DFT results

* Sc3FeO in Pm-3m: r2SCAN lowest zone-center optical phonon frequency (negative if imaginary) 124.5 1/cm